Within DFT-r2SCAN, a zircon LuO$_4$V(100) slab (7.0 Å thick film) is found to have an IP of 7.74 eV. Within DFT-PBEsol, the Rh-Cu compound RhCu (I4$_1$/amd, #141) (remark: without LO-TO splitting) is found to have a maximum zone-center phonon frequency (no LO-TO splitting) of 256 cm⁻¹. Within DFT-r2SCAN, the Ir$_{Cd}$ defect in CCdN$_2$ (R-3m, #166) (sublattice concentration 1/8) is found to have a length of lattice vector a of 3.516 Å, a c-axis length of 14.46 Å and a relative change in volume per atom of -2.349 %. Within HISS, a B$_2$NP(100) slab (P-4m2, #115) (7.2 Å thick film) is found to have an IP of 5.71 eV. The (110) face of magnesium lanthanum nitride MgLa$_2$N$_2$ (I4/mmm, #139) (10.6 Å thick film) was studied in r2SCAN+SOC, where its N(E) within ~0.2 eV of E$_F$ equals 0.368 states/eV per atom. the Y-Cu-Zn-Ag compound Y$_6$Cu$_2$ZnAg$_3$ (I4mm, #107) was studied in DFT-PBEsol, where its bulk elastic modulus equals 75 GPa. Within DFT-HSE06, the strontium lead sulfide Sr$_2$PbS$_3$ (C2/c, #15) is found to have a calculated bandgap of 3.27 eV. BaCINO (Pnma, #62) was studied in HSE12s, where its calculated minimum direct band gap equals 5.639 eV.